| formula | space group | functional | result |
|---|---|---|---|
| Bi4Sb3Te | Pm | r2SCAN+rVV10 | enthalpy of formation -0.01 eV atom⁻¹ |
| Ag4Ir6O19 | I23 | DFT (r2SCAN) | V/N 13.2 Å^3/atom |
| Co5Rh6Si(1 1 3) surface | P4/mmm | DFT (r2SCAN) | vacuum work function 4.80 eV |
| BaCu2GeSe2S2 | C2 | DFT (r2SCAN) | V/N 24.6 Å^3/atom |
| Na5WSbSe8 | P-4 | hybrid DFT (HSE06) | theoretical lowest direct bandgap 2.22 eV |
| Y2CTe | R-3m | r2SCAN+rVV10 | enthalpy of formation -1.11 eV atom⁻¹ |
| BaSrCaH2S2(1 1 2) surface | I4mm | DFT (r2SCAN) | surface energy σ 0.57 J/m^2 |
| C15 CuBe2(1 0 0) surface | - | DFT (r2SCAN) | vacuum work function 4.85 eV |
| CaLa2SnO6(0 1 0) surface | P21/c | r2SCAN+rVV10 | surface energy σ 1.32 J/m^2 |
| BaIrTe2 | P4/nmm | DFT (r2SCAN) | mass density 7.97 g cm⁻³; E_coh per atom 4.39 eV atom⁻¹; DOS(EF) 0.465 per eV per atom |
| Tl4MnRu3O14 | R-3m | DFT (r2SCAN) | net magnetization 0.14 μB per atom |
| Ca7Sc2O10 | Cmcm | DFT (r2SCAN) | V/N 13.1 Å^3/atom |